Formula & Symmetry & Theory & Result \\
\hline
ordered W$_{0.5}$Mo$_{0.5}$ & Cm, #8 & r²SCAN & ρ × λ (worst axis) 8.31 ×10⁻¹⁶ Ω m² \\
Nd$_{5}$Ni$_{6}$In$_{11}$ & Cmmm, #65 & r²SCAN & ρ × λ (worst axis) 80.7 ×10⁻¹⁶ Ω m² \\
Ta$_{3}$Nb$_{4}$Mo$_{2}$ & C2/m, #12 & r²SCAN & ρ × λ (worst axis) 7.97 ×10⁻¹⁶ Ω m² \\
Y$_{5}$AuSn$_{3}$ & P6$_{3}$/mcm, #193 & r²SCAN & ρ × λ (worst axis) 49.4 ×10⁻¹⁶ Ω m²; spin polarization of the current 24 % \\
Ba$_{2}$Pt$_{3}$AgGa$_{4}$ & P$\bar{4}$m2, #115 & r²SCAN & ρ × λ (worst axis) 40.9 ×10⁻¹⁶ Ω m² \\
Ba2RhPdIn6 & Immm & r²SCAN & ρ × λ (worst axis) 36.2 ×10⁻¹⁶ Ω m² \\
TbCoSn & Pnma, #62 & r²SCAN & ρ × λ (worst axis) 50.7 ×10⁻¹⁶ Ω m² \\
Pd2IrTe6 & P-31m & r2SCAN+rVV10 & ρ × λ (worst axis) 26.2 ×10⁻¹⁶ Ω m² \\
TiIrGe & Pnma, #62 & r²SCAN & ρ × λ (worst axis) 22.6 ×10⁻¹⁶ Ω m² \\
Fe$_{3}$Co & Cmmm, #65 & r²SCAN & ρ × λ (worst axis) 11.2 ×10⁻¹⁶ Ω m²; spin polarization of the current 65 % \\
In$_{2}$Bi & Cmcm, #63 & r2SCAN+rVV10 & ρ × λ (worst axis) 12.7 ×10⁻¹⁶ Ω m² \\
Y2Zn16Si & R3m & r²SCAN & ρ × λ (worst axis) 21.9 ×10⁻¹⁶ Ω m² \\
Y$_{3}$Mg$_{3}$CuGaAl & P$\bar{6}$, #174 & r²SCAN & ρ × λ (worst axis) 87.0 ×10⁻¹⁶ Ω m² \\
Pd$_{7}$AsP$_{2}$ & I4/mmm, #139 & r²SCAN & ρ × λ (worst axis) 84.1 ×10⁻¹⁶ Ω m² \\
BaPdBi$_{2}$ & Cmmm, #65 & r2SCAN+rVV10 & ρ × λ (worst axis) 60.7 ×10⁻¹⁶ Ω m² \\
La$_{5}$AuSe$_{4}$ & Immm, #71 & r2SCAN+rVV10 & ρ × λ (worst axis) 49.3 ×10⁻¹⁶ Ω m² \\